Calculated properties

| Compound | Symmetry | Case | Theory | Remark | Substitution energy E$_{sub}$ [eV] |
|---|---|---|---|---|---|
| famatinite-type Cu$_{3}$AsSe$_{4}$ | - | Na substituting for Cu (site 2 of 2), 1 out of 15 | PBEsol | - | -0.69 |
| Ta2Nb2W7Mo | P3m1 | Ti substituting for Nb (14-fold site), 1 in 6 | HSE06 | - | 0.24 |
| Au5Sn | R32 | Ta substituting for Au (next to 10 Au and 2 Sn), 1 in 20 | r2SCAN+rVV10 | doubtful: it includes the strain energy of another functional's geometry | 0.52 |
| Nb$_{6}$C$_{3}$N | R3 | Ge substituting for C (site 1 of 3), 1 out of 12 | PET-MAD-S 1.6 (machine-learned potential) | - | 3.30 |
| chalcopyrite silver aluminium sulfide | - | W substituting for Al, 1 out of 10 | r2SCAN+D3(BJ)-ATM | - | 4.42 |
| In$_{5}$GaP$_{3}$As$_{3}$ | Pm | Mg substituting for In (site 2 of 5), 1 out of 10 | PBEsol | - | 0.03 |
| SrPdGe3 | I4mm | Cd substituting for Pd, 1 in 5 | HSE06 | - | 1.90 |
| Sb2Se2Te | R3m | As substituting for Sb (next to 3 Se and 3 Te), 1 in 14 | SCAN | doubtful: it includes the strain energy of another functional's geometry | 0.32 |
| tantalum diboride (TaB$_{2}$) | P-3m1 | Zn substituting for Ta, 1 out of 18 | MS0 | doubtful: it includes the strain energy of another functional's geometry | 2.32 |
| Y$_{2}$CuAl$_{3}$ | P3m1 | Ag substituting for Cu, 1 out of 4 | r2SCAN+rVV10 | - | -0.01 |
| NaBi$_{2}$TaO$_{6}$ | R3 | Mo substituting for Ta, 1 out of 4 | HSE06 | - | 3.79 |
| CaCrF$_{5}$ | C2/c | Br substituting for F (site 2 of 3), 1 out of 20 | LDA | doubtful: it includes the strain energy of another functional's geometry | 3.17 |
| La$_{5}$Pb$_{3}$S | P6$_{3}$/mcm | Sb substituting for Pb, 1 out of 12 | PET-OMat-S (machine-learned potential) | - | -1.10 |
| CuBS2 | I-42d | Se substituting for Cu, 1 in 8 | PBEsol | doubtful | 3.70 |
| cinnabar (mercury sulfide) | - | Se substituting for Hg, 1 out of 12 | r2SCAN+rVV10 | - | 1.80 |
| V$_{7}$Mo | R-3m | Fe substituting for Mo, 1 out of 4 | r2SCAN | - | 0.11 |